Relaxed structures from a DFT study of an O vacancy near the interface of amorphous Al2O3 on ZnO(11-20)

They can include metastable forms and reference structures, such as a clean host or a free molecule. Learned potentials proposed many of the starting structures, and made any amorphous part.

A reaction's end (Al50H2O138Zn64, charge +2), relaxed in HSE06 under constraints:
254
Lattice="11.2082 0 0 0 10.4233 0 0 0 24.4161" pbc="T T T"
Zn 7.548 2.703 0.226
O 3.952 7.164 0.499
O 9.657 1.749 0.571
Zn 3.836 5.16 0.605
O 7.565 10.044 0.589
Zn 9.553 10.213 0.577
O 1.865 4.632 0.745
O 7.571 4.593 0.716
O 3.78 2.086 0.832
Zn 1.858 2.623 0.769
O 9.474 7.29 0.825
Zn 2.006 7.92 0.764
Zn 7.633 7.926 0.811
O 2.01 9.817 0.802
Zn 3.753 0.078 0.904
Zn 9.321 5.255 0.914
O 6.702 2.078 2.217
Zn 10.336 2.527 2.242
Zn 6.636 5.192 2.246
Zn 4.827 7.803 2.244
Zn 6.716 0.13 2.277
O 4.725 4.651 2.287
O 6.68 7.194 2.348
O 4.868 9.793 2.324
O 10.383 9.777 2.336
Zn 1.031 10.409 2.326
O 1.029 1.974 2.374
Zn 4.865 2.683 2.384
O 10.402 4.526 2.369
O 1.12 7.182 2.42
Zn 10.476 7.82 2.415
Zn 1.032 5.228 2.455
O 9.46 1.963 3.927
Zn 7.601 2.624 3.853
O 7.577 4.595 3.934
Zn 3.864 5.228 3.945
O 3.905 7.206 3.906
O 7.61 9.779 3.88
Zn 3.887 10.405 3.92
Zn 9.47 10.409 3.936
O 3.89 1.968 3.951
Zn 2.012 2.573 3.959
O 2.014 4.553 4.004
Zn 9.452 5.168 3.98
O 9.482 7.151 3.994
Zn 2.038 7.833 4.006
Zn 7.615 7.792 3.952
O 2.014 9.804 3.977
O 6.697 1.95 5.539
Zn 10.411 2.568 5.526
Zn 6.67 5.202 5.537
Zn 4.822 7.793 5.543
O 4.83 9.774 5.539
Zn 6.695 10.395 5.469
O 1.069 1.948 5.588
Zn 4.827 2.589 5.554
O 10.412 4.544 5.599
O 4.805 4.568 5.569
Zn 1.071 5.174 5.603
O 1.084 7.153 5.613
O 6.692 7.18 5.606
Zn 10.423 7.777 5.585
O 10.387 9.76 5.587
Zn 1.04 10.395 5.553
Zn 7.653 2.588 7.116
Zn 3.798 10.387 7.075
O 3.889 1.942 7.186
O 9.5 1.926 7.193
Zn 2.014 2.57 7.177
O 2.013 4.542 7.231
O 7.627 4.553 7.16
Zn 3.878 5.171 7.185
Zn 9.504 5.159 7.216
O 3.903 7.147 7.186
O 9.498 7.142 7.231
Zn 2.027 7.748 7.215
Zn 7.633 7.755 7.212
O 1.965 9.729 7.175
O 7.635 9.744 7.152
Zn 9.502 10.379 7.214
Zn 6.468 0.075 8.435
Zn 6.671 5.113 8.748
O 4.759 9.735 8.665
O 1.108 1.907 8.832
O 6.719 1.937 8.798
Zn 10.451 2.533 8.778
Zn 4.816 2.56 8.793
O 4.812 4.522 8.825
Zn 10.447 7.732 8.817
Zn 4.831 7.763 8.807
Zn 1.133 10.351 8.808
O 10.437 4.502 8.85
Zn 1.104 5.139 8.857
O 1.104 7.126 8.878
O 6.719 7.13 8.89
O 10.417 9.725 8.888
H 7.689 9.66 10.1
O 9.527 1.821 10.441
Zn 2.119 2.539 10.378
Zn 7.652 2.498 10.42
O 7.643 4.513 10.363
O 3.937 7.059 10.414
Zn 2.108 7.74 10.431
H 6.988 9.584 10.449
O 2.08 9.714 10.41
Zn 3.977 10.326 10.411
O 3.984 1.9 10.454
O 2.026 4.518 10.486
Zn 9.555 5.038 10.509
Zn 3.908 5.099 10.471
O 9.549 7.079 10.457
Zn 7.638 7.242 10.553
Zn 9.918 10.362 10.613
O 5.378 9.454 11.407
O 1.239 1.795 12.029
Zn 10.571 2.413 12.004
Zn 4.896 7.708 12.033
O 6.788 1.814 12.132
Zn 4.863 2.452 12.142
O 10.562 4.363 12.092
O 4.882 4.476 12.143
Zn 6.768 4.976 12.106
Zn 10.499 7.606 12.104
Zn 1.177 5.155 12.206
O 1.26 7.2 12.246
O 10.591 9.598 12.241
Zn 1.309 10.226 12.158
O 6.772 6.969 12.306
Zn 6.482 10.28 12.67
O 8.093 4.107 13.135
O 8.095 9.262 13.135
O 9.284 6.508 13.227
O 2.819 9.424 13.213
O 9.359 1.517 13.436
O 2.476 4.215 13.356
O 3.807 6.789 13.41
O 3.613 1.653 13.45
Al 7.819 2.446 13.477
Al 2.08 2.5 13.472
Al 7.917 7.552 13.592
Al 2.358 7.77 13.575
Al 9.728 4.826 13.682
Al 4.007 5.036 13.673
Al 9.614 9.957 13.929
Al 3.748 0.097 14.251
O 0.642 2.865 14.38
O 0.254 5.539 14.37
O 5.476 10.178 14.429
O 11.173 0.274 14.624
O 9.972 8.357 14.832
O 6.838 2.03 14.859
Al 10.447 1.957 14.87
O 4.925 4.182 14.894
O 9.567 3.679 15.086
O 1.407 8.145 15.07
Al 11.184 7.075 15.157
O 7.544 7.364 15.329
Al 1.314 4.324 15.375
Al 6.807 0.334 15.461
O 8.561 10.395 15.511
O 2.622 0.28 15.669
O 2.8 5.543 15.67
Al 1.023 9.842 15.732
O 2.477 3.013 16.029
Al 6.189 3.254 15.984
Al 3.803 4.139 16.326
O 6.888 4.893 16.267
O 4.996 7.743 16.337
Al 9.003 7.814 16.283
Al 6.34 6.566 16.438
O 10.166 1.811 16.616
O 10.329 6.684 16.635
Al 9.97 3.567 16.819
O 4.713 2.658 16.947
O 0.336 4.396 16.884
Al 3.199 1.568 16.969
Al 3.47 6.737 16.99
O 6.335 0.104 17.104
Al 9.473 0.187 17.109
O 11.153 9.751 17.207
O 7.32 2.779 17.364
O 4.564 5.374 17.493
O 1.754 6.81 17.71
O 8.753 8.831 17.675
Al 5.034 9.118 17.693
O 3.927 0.059 17.867
Al 7.447 4.614 17.938
Al 0.191 5.916 17.998
O 7.242 6.632 17.992
O 9.21 4.467 18.157
Al 7.05 1.304 18.262
O 3.894 7.878 18.422
O 2.154 1.582 18.481
O 8.692 0.752 18.625
O 2.815 4.144 18.899
Al 7.629 8.127 18.882
Al 11.132 9.036 18.871
Al 1.342 3.064 19.138
Al 4.527 4.523 19.081
O 10.707 7.317 19.122
Al 2.846 0.129 19.242
O 6.284 4.198 19.244
Al 2.369 7.638 19.151
O 6.169 9.12 19.157
O 1.657 9.232 19.303
O 10.879 2.406 19.353
O 0.412 4.758 19.407
Al 9.991 3.967 19.751
O 6.306 1.5 19.932
Al 9.71 1.28 20.095
O 10.41 9.965 20.179
O 8.664 2.794 20.297
Al 6.999 3.159 20.535
O 2.194 6.635 20.491
O 8.182 7.752 20.494
Al 5.757 10.278 20.468
Al 2.352 4.808 20.706
Al 9.818 6.976 20.654
O 3.953 10.305 20.662
O 4.212 4.745 20.812
O 1.777 3.053 20.898
O 9.498 5.249 20.9
O 6.902 4.396 21.814
O 11.058 7.664 21.757
O 6.674 9.659 21.837
Al 10.899 9.926 21.949
O 1.407 0.156 22.002
O 10.161 1.177 21.957
Al 5.313 5.088 22.127
O 5.481 6.846 22.138
Al 1.621 7.11 22.143
Al 7.12 7.79 22.112
Al 1.662 1.955 22.212
Al 3.159 10.111 22.34
O 1.85 5.292 22.381
Al 8.682 4.953 22.497
O 2.955 8.276 22.523
O 3.318 1.567 22.716
O 8.506 6.802 22.765
O 8.815 3.311 23.085
Al 10.134 2.265 23.36
Al 4.596 7.922 23.396
O 10.179 9.235 23.433
O 0.688 2.721 23.505
O 4.65 4.164 23.506
Al 10.234 7.382 23.546
O 6.138 1.569 23.632
O 10.32 5.333 23.587
O 4.537 9.806 23.564
Al 6.378 10.159 23.602
Al 4.568 2.389 23.667
Al 0.858 5.132 23.781
O 6.405 8.246 23.794
O 0.881 7.013 23.905
